{"formula": "InIrSe₃", "sg": "P3", "case": "iridium-193 Mössbauer spectra", "xc": "r²SCAN", "average isomer shift relative to Ir metal [mm/s]": -1.04}
{"formula": "CaCuIrO5", "sg": "P-1", "case": "193Ir Mössbauer spectrum", "xc": "r²SCAN", "average isomer shift relative to Ir metal [mm/s]": 0.66}
{"formula": "Cr₂Rh₃Ir₄", "sg": "C2/m", "case": "iridium-193 Mössbauer spectra", "xc": "r²SCAN", "average isomer shift relative to Ir metal [mm/s]": 0.79}
{"formula": "Y₃Ir₃Si₂", "sg": "Pnma", "case": "iridium-193 Mössbauer spectra", "xc": "r²SCAN", "average isomer shift relative to Ir metal [mm/s]": 1.10}
{"formula": "Mg2Ir3Sn2", "sg": "R-3m", "case": "193Ir Mössbauer spectrum", "xc": "r²SCAN", "average isomer shift relative to Ir metal [mm/s]": -0.57}
{"formula": "Y₃Mg₇Ir₄", "sg": "C2/m", "case": "iridium-193 Mössbauer spectra", "xc": "r²SCAN", "average isomer shift relative to Ir metal [mm/s]": 1.78}
{"formula": "Mg2Ti2Ir3", "sg": "R-3m", "case": "193Ir Mössbauer spectrum", "xc": "r²SCAN", "average isomer shift relative to Ir metal [mm/s]": 1.24}
{"formula": "Sr₂Ir₃PtGa₄", "sg": "P4̄m2", "case": "iridium-193 Mössbauer spectra", "xc": "r²SCAN", "average isomer shift relative to Ir metal [mm/s]": 0.62}